Computed values

A neutral vacant selenium site (next to 2 Mo and 1 Nb) in a sheet of MoNbSe4 (calculated in a cell of 36 atoms) was studied in r2SCAN+D3(BJ)-ATM, where its electronic density of states near the Fermi level (within about 0.4 eV) equals 0.450 states/eV per atom.

Within r2SCAN meta-GGA, La3GaO in R-3m is found to have an electronic density of states near the Fermi level (within about 0.4 eV) of 0.658 states/eV per atom.

Within DFT (PBEsol), a neutral vacant cobalt site (8-fold site) in Co5Si3 in P63/mcm, #193 (calculated in a cell of 32 atoms) is found to have an electronic density of states near the Fermi level (within about 0.4 eV) of 0.931 states/eV per atom, a spin polarization ratio near the Fermi energy of -39.76 %, a total magnetic moment per cell of 10.29 μ_B and a largest local spin magnetic moment μ_spin of 0.868 μ_B.

Within r2SCAN meta-GGA, a neutral Te-on-Sc antisite (site 2 of 2) in Sc6As5Te in C2/m (36-atom cell) is found to have an electronic density of states near the Fermi level (within about 0.4 eV) of 0.290 states/eV per atom.

Within r2SCAN+D3(BJ), Ta5CdSe12 in P3 (close pair) is found to have an electronic density of states near the Fermi level (within about 0.4 eV) of 0.608 states/eV per atom.

Within r2SCAN+SOC, a lithium dopant on a zinc site in Al6Zn2Fe in P31m, #157 (on 1 of 12 sublattice sites) is found to have an electronic density of states near the Fermi level (within about 0.4 eV) of 0.395 states/eV per atom.

Within HSE06 hybrid DFT, Cu4CaP2 in R-3m, #166 is found to have an electronic density of states near the Fermi level (within about 0.4 eV) of 0.110 states/eV per atom.

ZrTiN2 in I41/amd was studied in DFT (PBEsol), where its electronic density of states near the Fermi level (within about 0.4 eV) equals 0.415 states/eV per atom.

Within MS0, Ga3PtNb2 in P63/mmc, #194 is found to have an electronic density of states near the Fermi level (within about 0.4 eV) of 0.355 states/eV per atom.

A neutral vacant gallium site in GaIn2Mg5 in C2/m, #12 (calculated in a cell of 32 atoms) was studied in DFT-LDA, where its electronic density of states near the Fermi level (within about 0.4 eV) equals 0.384 states/eV per atom.

Within BEEF-vdW, a cobalt dopant on a nickel site (site 2 of 7) in Cu3Ni13 in Amm2, #38 (on 1 of 26 sublattice sites) is found to have an electronic density of states near the Fermi level (within about 0.4 eV) of 1.353 states/eV per atom, a spin polarization ratio near the Fermi energy of -60.58 %, a total magnetic moment per cell of 15.06 μ_B and a largest local spin magnetic moment μ_spin of 1.756 μ_B.

Within HSE12, a neutral Ba vacancy (next to 5 Ag and 2 Cu) in Ba4Ag3Cu in Pmm2 (32-atom cell) is found to have an electronic density of states near the Fermi level (within about 0.4 eV) of 0.574 states/eV per atom.

Mo2WCr3C6 in P3m1, #156 was studied in HSE03, where its electronic density of states near the Fermi level (within about 0.4 eV) equals 0.223 states/eV per atom.

An iodine dopant on a tellurium site in HfSTe in P-3m1, #164 (on 1 of 8 sublattice sites) was studied in r2SCAN-L, where its electronic density of states near the Fermi level (within about 0.4 eV) equals 0.330 states/eV per atom.

AlCo2Zr2 in C2/m, #12 was studied in DFT (PBEsol) (remark: doubtful: it relaxed to a cell whose proportions differ from the given one's by over 8%), where its electronic density of states near the Fermi level (within about 0.4 eV) equals 0.921 states/eV per atom.

A tin dopant on an antimony site (5-fold site) in Ir4MgSr2Sb3 in P-4m2, #115 (on 1 of 12 sublattice sites) was studied in HSE06 hybrid DFT, where its electronic density of states near the Fermi level (within about 0.4 eV) equals 0.386 states/eV per atom.

Within HSE06 hybrid DFT, Pd9TaY2 in P4/mmm, #123 is found to have an electronic density of states near the Fermi level (within about 0.4 eV) of 0.123 states/eV per atom.

Within WC, a hafnium dopant on a zirconium site (next to 2 N and 2 O) in Zr8N3O2 in C2/m, #12 (on 1 of 16 sublattice sites) is found to have an electronic density of states near the Fermi level (within about 0.4 eV) of 0.524 states/eV per atom.

A neutral H interstitial in CaNi4Al8 in C2/m (26-atom cell) was studied in r2SCAN+rVV10, where its electronic density of states near the Fermi level (within about 0.4 eV) equals 0.295 states/eV per atom.

Within DFT (PBEsol), a neutral vacant gallium site (site 3 of 3) in Ga6Fe6Y in Immm, #71 (calculated in a cell of 26 atoms) is found to have an electronic density of states near the Fermi level (within about 0.4 eV) of 0.655 states/eV per atom, a spin polarization ratio near the Fermi energy of -27.87 %, a total magnetic moment per cell of 21.45 μ_B and a largest local spin magnetic moment μ_spin of 1.972 μ_B.

Within SOGGA, an aluminum dopant on a germanium site in Ni5Ge3 in P63/mcm, #193 (on 1 of 12 sublattice sites) is found to have an electronic density of states near the Fermi level (within about 0.4 eV) of 0.421 states/eV per atom.

A platinum dopant on an indium site (6-fold site) in In3Se4 in R-3m, #166 (on 1 of 12 sublattice sites) was studied in HSE12s, where its electronic density of states near the Fermi level (within about 0.4 eV) equals 0.126 states/eV per atom.

ordered SrSi0.25Ge0.75 in Pmm2, #25 was studied in rev-vdW-DF2, where its electronic density of states near the Fermi level (within about 0.4 eV) equals 0.414 states/eV per atom.

Within r2SCAN meta-GGA, In9GaSn2 in P4/mmm is found to have an electronic density of states near the Fermi level (within about 0.4 eV) of 0.471 states/eV per atom.